DFT results

the fifth transition state in the aqueous cleavage of the Ge-O bond of Ge(OH)2F-OGe(OH)3 (a cluster model of GeO2) by HF, 3 further explicit waters, etchant at 1 mol/L, associative path; at this point: H transfer
functional: B3LYP-D4/C-PCM
Ge(central)–O(leaving) bond length: 1.925 Å
magnitude of the unstable-mode frequency: 499 1/cm

second transition state in the aqueous cleavage of the Ge-O bond of GeH2(GeH3)-OH (a cluster model of germanium) by H2O2 (keeping its O-O bond), 3 further explicit waters, etchant at 1 mol/L, associative path; at this point: Ge-O breaks and 2 H transfers
functional: B3LYP-D4/C-PCM
Ge(central)–O(leaving) bond length: 2.004 Å
magnitude of the unstable-mode frequency: 97 1/cm

the first transition state in the aqueous cleavage of the Ge-O bond of Ge(OH)3-OH by HF2⁻, 3 further explicit waters, etchant at 1 mol/L, associative path; at this point: Ge-F forms
functional: B3LYP-D4/C-PCM
Ge(central)–O(leaving) bond length: 1.780 Å
magnitude of the unstable-mode frequency: 93 1/cm
length of the forming Ge–F bond: 2.398 Å
forming bond–leaving group bond angle: 80 degrees

second transition structure along the aqueous reaction pathway for water-induced Ge–O scission in GeO2 modeled as a GeCl(OH)2-OGeH3 cluster, 3 further explicit waters, in pure water, associative path; at this point: H transfer
functional: B3LYP-D4/C-PCM
Ge(central)–O(leaving) bond length: 1.785 Å
magnitude of the unstable-mode frequency: 554 1/cm